DFT results

diffusion of Bi along the Σ9 (221)[1-10] symmetric tilt grain boundary of fcc Cu by RPBE (remark: the same calculation in r2SCAN missed its lab check) → [1-10] diffusion activation energy, migration plus any defect formation 0.95 eV